DFT (r2SCAN) predicts that La2Ru2GeSi in P4mm (at 4 GPa) has an a of 4.251 Å, a c of 6.910 Å, a crystallographic density Dx of 7.723 g cm⁻³, an avg. NN distance rNN of 2.643 Å, a minimum distance from Ge to its nearest neighbors of 2.495 Å and a maximum distance from Ge to its first-shell neighbors of 2.495 Å.

DFT (r2SCAN) predicts that MgCuAl in Imma (at 10 GPa) has an a of 4.965 Å, a cell length b of 5.045 Å, a c of 6.807 Å, a crystallographic density Dx of 4.473 g cm⁻³, an avg. NN distance rNN of 2.571 Å and a minimum distance from Al to its nearest neighbors of 2.455 Å.

r²SCAN+D3(BJ) gives HfSeTe in P3m1 ((0001) biaxial strain, ε = +2%) an a of 3.940 Å, a c of 6.448 Å, a crystallographic density Dx of 7.376 g cm⁻³, an avg. NN distance rNN of 2.756 Å, a minimum distance from Hf to its nearest neighbors of 2.684 Å and a maximum distance from Hf to its first-shell neighbors of 2.898 Å.

DFT (r2SCAN) gives Mg3Zn2Te5 in I-4m2 (under uniaxial strain of +2.25% in the [001] direction) an a of 4.423 Å, a c of 32.55 Å, a crystallographic density Dx of 4.390 g cm⁻³, an avg. NN distance rNN of 2.724 Å, a minimum distance from Te to its nearest neighbors of 2.679 Å and a maximum distance from Te to its first-shell neighbors of 2.793 Å.

DFT-PBEsol predicts that Sr2Rh in Fm-3m has an a of 7.196 Å, a crystallographic density Dx of 4.958 g cm⁻³ and an avg. NN distance rNN of 3.116 Å.

DFT-PBEsol predicts that Ag2SiS3 in P21/c has an a of 6.499 Å, a cell length b of 6.540 Å, a c of 13.07 Å, a crystallographic density Dx of 4.584 g cm⁻³, an avg. NN distance rNN of 2.251 Å and a β angle of the conventional unit cell of 117.5 deg. In the lab, it shows a density of 4.3988 g/cm³ (monoclinic, calculated from X-ray cell).

DFT (r2SCAN) gives CsKBe2Br6 in Cm (+1.5% biaxial strain in the (100) plane) an a of 14.03 Å, a cell length b of 7.533 Å, a c of 6.260 Å, a crystallographic density Dx of 3.360 g cm⁻³, an avg. NN distance rNN of 2.437 Å and a minimum distance from Br to its nearest neighbors of 2.152 Å.

DFT (r2SCAN) gives LaBiAl2O6 in R3 an a of 5.371 Å, a c of 13.15 Å, a crystallographic density Dx of 7.547 g cm⁻³, an avg. NN distance rNN of 1.999 Å, a minimum distance from Al to its nearest neighbors of 1.877 Å and a maximum distance from Al to its first-shell neighbors of 1.950 Å.